Calculations on KNaTaNbO6 in R3m with PBEsol (remark: doubtful: the cell and its end members may not have kept one structure) yield an energy of mixing from K2TaNbO6 and Na2TaNbO6 in the R3m structure of 2.184 meV/atom.